Simulation summary

According to r2SCAN, Ni2Ga2Al (P-3m1) (-0.5% biaxial strain in the (0001) plane) has a lattice constant a of 3.994 Å, a lattice constant c of 4.846 Å, a density of 7.038 g/cm³, a mean distance to the nearest neighbour of 2.412 Å, a shortest distance from Ga to its first shell of neighbours of 2.420 Å and a longest distance from Ga to its first shell of neighbours of 2.882 Å.
At the optPBE-vdW level, In2SnS5 (P1) shows a formation energy of -0.50 eV/atom.